Simulation summary

Crystal	Method	Remark	Result
In0.25Al0.75P/GaAs0.75P0.25 on GaAs(110)	HSE06 with spin–orbit coupling	-	conduction band offset Ec(GaAs0.75P0.25) − Ec(In0.25Al0.75P) 0.074 eV; valence band offset Ev(In0.25Al0.75P) − Ev(GaAs0.75P0.25) -0.760 eV; calculated Eg(In0.25Al0.75P) 2.154 eV; calculated Eg(GaAs0.75P0.25) 1.468 eV
Ru2Si/H-terminated diamond(110) Schottky junction	r2SCAN with HSE06 band edges	this method failed its lab check	Schottky barrier height for electrons 4.87 eV; Schottky barrier height for holes 0.43 eV
Ir(001) coating on Ta2B(101)	r2SCAN+rVV10	this method failed its lab check	ideal work of separation (W_sep) 6.12 J m⁻²; Wad (capped at 2γ_metal) 6.12 J m⁻²; wetting angle θ 44 degrees
Lu(0001) (P63/mmc)/SiC2N4(111) (Pn-3m) contact	r2SCAN+rVV10 with HSE06 band edges	this method failed a lab check: a barrier's change between two metals on one substrate	Schottky barrier height for electrons 1.77 eV; Schottky barrier height for holes 3.80 eV